| Formula | Space group | Case | Method | Remark | Energy change of the overall reaction per etched atom [eV] |
|---|---|---|---|---|---|
| fluorinated (111) surface of cubic bixbyite Y₂O₃, 3.1 F atoms/nm² | - | reaction Y* + 3 F* + 3 SiCl4(g) → Y vacancy + YCl3(g) + 3 SiFCl3(g) at a top Y atom (originally bonded to 3 O and 3 F), 1.94 nm² cell | RPBE//r²SCAN+rVV10 | r2SCAN+rVV10 missed its lab check on which materials etch | 4.98 |
| α-AlF3(11-20) | - | reaction Al* + 3 F* + 2 Hacac(g) → Al vacancy + AlF(acac)2(g) + 2 HF(g) at a top Al atom (originally bonded to 5 F), 1.39 nm² cell | r²SCAN+rVV10 | this method missed its lab check on which materials etch | 3.17 |
| bulk LaF3 | P-3c1 | etch reaction LaF3(s) + 2 H2(g) → LaH2F(g) + 2 HF(g) | rev-vdW-DF2//r²SCAN+rVV10 | only r2SCAN+rVV10 has a lab check's verdict | 8.97 |
| fluorinated m-HfO₂(1̄11), F areal density 18.3 × 10¹⁴ cm⁻² | - | reaction Hf* + 4 F* + 3 Si(CH3)3(OCH3)(g) → Hf vacancy + HfF(OCH3)3(g) + 3 SiF(CH3)3(g) at a top Hf atom (originally bonded to already come out onto the surface, 6.3 Å from its site, and has 6 F), in a rebuilt form of the surface, 1.31 nm² cell | r²SCAN+rVV10 | this method missed its lab check on which materials etch; the surface has many rebuilt forms, and lower ones may exist; the surface is metastable, as it has a lower form | 2.53 |